- InCu$_3$O$_2$ [R$\bar{3}$m, no. 166]: MACE-MPA-0 (machine-learned potential) elastic constant C11 59.45 GPa, elastic constant C12 50.16 GPa, elastic constant C13 29.75 GPa, elastic constant C33 43.29 GPa, elastic constant C44 -4.95 GPa
- NaNCO [R3m], neutral N vacancy, 32-atom cell, from the pure elements: SevenNet-l3i5 (machine-learned potential) formation energy 2.25 eV